First-principles data

With r²SCAN+U, we obtain for triclinic CuZnV$_{2}$O$_{6}$ (space group P$\bar{1}$) a volume of 11.7 Å³/atom.